Q: What does r²SCAN give for CsMg4Ga5Te12 (space group No. 1)?
A: The bulk modulus B is 25 GPa.

Task: estimate the r²SCAN result for Ta2BeSi2 (space group P4/mbm).
Answer: ΔE_f -0.2 eV/atom

Q: What does r²SCAN give for a CeThO4(10-12) slab (space group No. 164)?
A: The specific surface energy is 1.0 J/m2.

Q: What does r²SCAN+U give for Cs4VMo3(SO4)8 (space group No. 147) (remark: the magnetic order is undecided)?
A: The magnetic moment per atom is 0.2 μB/atom.

Q: What does the study of doping limits (r²SCAN+rVV10, against HSE06's band edges) give for KTh2O2Te2Cl (space group No. 129)?
A: The p-type pinning energy relative to the VBM is 0.78 eV.

Q: What does r²SCAN give for Pt2TiAl (space group No. 194)?
A: The ΔE_f is -1.1 eV/atom.

Q: What does r²SCAN give for YZn3AlTi3O12 (space group R-3)?
A: The calculated E_gap is 2.7 eV.

Task: estimate the r²SCAN result for HfTaC (space group No. 62).
Answer: bulk modulus B 213 GPa

Task: estimate the r²SCAN+rVV10 result for Nb3MoTe6OF23 (space group P1).
Answer: magnetic moment per atom 0.0 μB/atom

Task: estimate the r²SCAN result for Mg2FeTi3N6 (space group P21/m).
Answer: bulk modulus B 226 GPa

Q: What does r²SCAN give for ScSb5O14 (space group No. 2)?
A: The magnetic moment per atom is 0.0 μB/atom.

Task: estimate the r²SCAN result for Cs3Ta2As4O12Cl (space group No. 2).
Answer: ΔE_f -2.1 eV/atom